First-principles data

With r²SCAN, we obtain for As2Ir2Sr [I4/mmm] a magnitude of the Ir quadrupole coupling constant of 101 MHz and a highest-frequency Ir NQR line of 50.5 MHz.

Calculations on Ti2AuZn2 [P4/mbm] with r²SCAN yield a magnitude of the Au quadrupole coupling constant of 289 MHz and a highest-frequency Au NQR line of 145 MHz.

With r²SCAN, we obtain for Sr2PtIrN2 [Pmmm] a magnitude of the Ir quadrupole coupling constant of 1113 MHz and a highest-frequency Ir NQR line of 557 MHz.

Calculations on AlCa8Ga2 [C2/m] with r²SCAN yield a magnitude of the Al quadrupole coupling constant of 3.79 MHz and a highest-frequency Al NQR line of 1.11 MHz.

Calculations on AlBaIr [Pnma] with r²SCAN yield a magnitude of the Ir quadrupole coupling constant of 191 MHz and a highest-frequency Ir NQR line of 107 MHz.

With r²SCAN, we obtain for OsPZr [P-62m] a magnitude of the Os quadrupole coupling constant of 23.2 MHz and a highest-frequency Os NQR line of 11.8 MHz.

Calculations on IrNi2Ti3 [Cmmm] with r²SCAN yield a magnitude of the Ir quadrupole coupling constant of 222 MHz and a highest-frequency Ir NQR line of 120 MHz.

With r²SCAN, we obtain for IrMnTi4 [P4/mmm] a magnitude of the Ir quadrupole coupling constant of 247 MHz and a highest-frequency Ir NQR line of 123 MHz.